First-principles data

* clean Si-Co-Si trilayer-terminated CoSi<sub>2</sub>(111), O atom (bonded to 2 Si and Co of the surface) of reacted RuO4 (split into O3Ru (on Co and Si) and O (on Co and Si)), coverage 0.91 per nm²: r²SCAN+rVV10 (remark: other products may be lower) shortest bond length O-Si (to the surface) 1.68 Å, longest bond length O-Si (to the surface) 1.72 Å, bond length O-Co (to the surface) 2.15 Å, height above the adsorbate-free surface's top heavy atom 1.1 Å